Calculated properties

At the r²SCAN+rVV10 level, HNEtMe adsorbed on a free monolayer of MoS2 (molecularly adsorbed at 0.72 per nm²) shows a net Bader charge on the adsorbate of 0.03 e and a vacuum level shift on adsorption of -0.39 eV.
At the rev-vdW-DF2 level, cyclo[CH2CH2CH2CHCHCH](ads) on Cu(111) shows a net Bader charge on the adsorbate of -0.20 e, a work function change on adsorption (one adsorbate per 0.9 nm²) of -0.93 eV and a highest harmonic wavenumber of the adsorbate of 3027 cm-1.
According to r²SCAN+rVV10, tBuCOOH adsorbed on bare θ-TaN(0001), ending in Ta (molecularly adsorbed at 1.12 per nm²) (remark: the surface is metastable, as it has a lower form; at best metastable, as a reacted form is lower in r2SCAN+rVV10) has a net Bader charge on the adsorbate of -1.20 e and a work function change on adsorption of -1.33 eV.
According to r²SCAN+rVV10, Si2Cl6 adsorption on fluorinated monoclinic HfO2(001), bridging F coverage 7.6 nm⁻² (molecularly adsorbed at 0.95 per nm²) (remark: partly dissociated, with a bond stretched by over 18%; one of several forms of this termination; the surface is metastable, as it has a lower form) has a net Bader charge on the adsorbate of 0.20 e and a vacuum level shift on adsorption of 0.38 eV.
At the rev-vdW-DF2 level, CHNC adsorbed on the Ru(10-11) surface shows a net Bader charge on the adsorbate of -0.92 e, a work function change on adsorption (one adsorbate per 0.93 nm²) of -0.20 eV and a highest harmonic wavenumber of the adsorbate of 3012 cm-1.
According to r²SCAN+rVV10, adsorbed CO on hydroxylated alpha-Al2O3(0001), 15.3 bridging OH/nm² (molecularly adsorbed at 0.73 per nm²) has a net Bader charge on the adsorbate of -0.02 e and a vacuum level shift on adsorption of 0.06 eV.
At the r²SCAN+rVV10 level, W(NtBu)2(NMe2)2 adsorbed on Si0.5Ge0.5(100)-(2×1), with one Cl on each dimer atom (molecularly adsorbed at 0.41 per nm²) (remark: the gap nearly closes, so it's sensitive to the cell and method; one random arrangement of the alloy) shows a net Bader charge on the adsorbate of 0.04 e and a vacuum level shift on adsorption of -0.12 eV.
At the rev-vdW-DF2 level, Ta(CH3O) adsorbed on Si-terminated TaSi2(10-12) shows a net Bader charge on the adsorbate of 0.76 e, a work function change on adsorption (one adsorbate per 1.53 nm²) of -0.61 eV and a highest harmonic wavenumber of the adsorbate of 3000 cm-1.